{"formula": "ThPbTl₂Se₄", "sg": "P2/m", "xc": "r2SCAN+rVV10", "first-neighbor distance r(Th–Se) [Å]": 2.88, "first-neighbor distance r(Pb–Se) [Å]": 3.06, "first-neighbor distance r(Tl–Se) [Å]": 3.23}
{"formula": "LiCeTe2", "sg": "R-3m", "xc": "r2SCAN+rVV10", "first-neighbor distance r(Li–Te) [Å]": 3.09, "first-neighbor distance r(Ce–Te) [Å]": 3.18}
{"formula": "PaPb₂Cs₃O₆", "sg": "P3̄m1", "xc": "r²SCAN", "first-neighbor distance r(Pa–O) [Å]": 2.19, "first-neighbor distance r(Pb–O) [Å]": 2.19, "first-neighbor distance r(Cs–O) [Å]": 3.17}
{"formula": "Ni₈MgCa₃", "sg": "R3m", "xc": "r²SCAN", "minimum Ni–Ni interatomic distance [Å]": 2.44, "first-neighbor distance r(Ca–Ni) [Å]": 2.83, "first-neighbor distance r(Mg–Ni) [Å]": 2.86}